First-principles data

## SrTiO<sub>3</sub> in the amorphous state, reaction Sr-O + H2O → Sr-OH + H-O of one molecule with one Sr-O bond, at one 2.76 Å bond picked for a low transition state, with the attacked Sr bonded to 7 O, and the leaving O to 2 Ti and 2 Sr at angles of 93°, 95° and 135° to the bond, at the transition state
r²SCAN+rVV10 results
remark: a learned potential made the glass; other bonds change too; the attacked bond doesn't fully break
Bader charge of the attacked Sr: 1.65 e
Bader charge of the leaving O: -1.37 e
Bader charge of the molecule's O: -1.35 e
Bader charge of the transferred H: 0.60 e